Computed values

Crystal  Space group  Theory  Average volume per atom [A^3/atom]
La$_3$YO$_6$  P3m1  AM05  15